Simulation summary

Calculations on ZrPt3Zn2 (No. 164) with r²SCAN yield a reflection dip wavelength λ_dip of 430 nm and a reflectance at the dip minimum of 44 %.
With r²SCAN+rVV10, we obtain for AgInBi2 (No. 123) a reflection dip wavelength λ_dip of 740 nm and a reflectance at the dip minimum of 64 %.
With r²SCAN, we obtain for Y2CuAl3 (No. 194) a reflection dip wavelength λ_dip of 400 nm and a reflectance at the dip minimum of 45 %.
Calculations on Sc2ZrC2 (No. 166) with r²SCAN yield a reflection dip wavelength λ_dip of 580 nm and a reflectance at the dip minimum of 33 %.
Calculations on CaAuZn (Pnma) with r²SCAN yield a reflection dip wavelength λ_dip of 630 nm and a reflectance at the dip minimum of 52 %.
Calculations on MnRu4Al3 (No. 47) with r²SCAN yield a reflection dip wavelength λ_dip of 480 nm and a reflectance at the dip minimum of 42 %.
With r²SCAN, we obtain for LaCu2Al4Si (P4/nmm) a reflection dip wavelength λ_dip of 600 nm and a reflectance at the dip minimum of 50 %.
With r²SCAN, we obtain for Ba2Zn6Ga3 (No. 189) a reflection dip wavelength λ_dip of 480 nm and a reflectance at the dip minimum of 46 %.
With r²SCAN, we obtain for SrZn5 (No. 62) a reflection dip wavelength λ_dip of 700 nm and a reflectance at the dip minimum of 57 %.
Calculations on L21-Ni2TiAl with r²SCAN yield a reflection dip wavelength λ_dip of 460 nm and a reflectance at the dip minimum of 43 %.
With r²SCAN, we obtain for YSc2N (No. 166) a reflection dip wavelength λ_dip of 500 nm and a reflectance at the dip minimum of 34 %.
Calculations on Y2Mg3Cu (No. 194) with r²SCAN yield a reflection dip wavelength λ_dip of 520 nm and a reflectance at the dip minimum of 44 %.
With r²SCAN, we obtain for Sc2Pt2Zn15 (No. 166) a reflection dip wavelength λ_dip of 470 nm and a reflectance at the dip minimum of 48 %.
Calculations on ScCu8 (No. 139) with r²SCAN yield a reflection dip wavelength λ_dip of 500 nm and a reflectance at the dip minimum of 45 %.
With r²SCAN+rVV10, we obtain for La2IrS (No. 166) a reflection dip wavelength λ_dip of 400 nm and a reflectance at the dip minimum of 35 %.
Calculations on PdAgZn4 (No. 12) with r²SCAN yield a reflection dip wavelength λ_dip of 400 nm and a reflectance at the dip minimum of 49 %.